First-principles data

M08-HX gives Ba2AuN [R3m] a calculated energy band gap of 3.25 eV. SCAN predicts that ordered MgS$_{0.25}$Te$_{0.75}$ [Pmm2] has a calculated energy band gap of 2.32 eV.